DFT results

With DFT (LDA), we obtain for polar orthorhombic (Pca21) ZrO2 with Zn on 3.12% of the cation sites and compensating vacancies on 1.56% of the O sites (one Zr31ZnO63 quasi-random supercell as a single-domain (001) film, equibiaxial strain of 0%, Voigt axes set with 1 on the long axis and 3 on the polarization vector counted from the fluorite structure) (remark: not checked against measurements) a piezoelectric constant e33 of -1.67 C/m², a piezoelectric constant e31 of -1.14 C/m², a piezoelectric constant e32 of -1.77 C/m², a piezoelectric constant e15 of -0.14 C/m² and a piezoelectric constant e24 of 0.74 C/m².
Calculations on an O vacancy–H complex near the amorphous Al2O3/bixbyite In2O3(001) interface (depth in a-Al2O3 = 1.2 Å, relative to interface 1) with hybrid DFT (HSE06) (remark: one site in one model; a lower structure may be missing; the passivant doesn't stay bonded at the defect; includes a wider rearrangement of the stack; its depth differs with its charge; not checked against measurements) yield a binding energy (positive if bound) relative to interstitial H 4.9 Å into the amorphous Al2O3 (Fermi level at the VBM of bixbyite In2O3) of 0.59 eV and a binding energy (positive if bound) relative to interstitial H 4.9 Å into the amorphous Al2O3 (Fermi level at the CBM of bixbyite In2O3) of 0.59 eV.